Calculated properties

According to HSE06, CeIrIn5 in P4/mmm, #123 has a DOS within ~0.4 eV of EF of 0.300 states/eV per atom, a spin polarization around the Fermi energy of -3.28 % and a maximum site-projected spin moment of 0.981 Bohr magnetons.

At the r2SCAN level, a F_O center in AlNbO4 in F-43m, #216 (1 out of 16) shows a theoretical largest energy gap near the Fermi level of 4.726 eV and a theoretical E_LUMO − E_HOMO of 0.000 eV.

At the PBEsol level, a Va_S⁰ center (5-fold site) in CsPS3 in Immm, #71 (40 atoms/cell) shows a theoretical largest energy gap near the Fermi level of 1.669 eV and a theoretical E_LUMO − E_HOMO of 1.669 eV.

At the SOGGA level, Sn2SiN4 in Imma, #74 shows an atomic volume of 11.4 A^3/atom.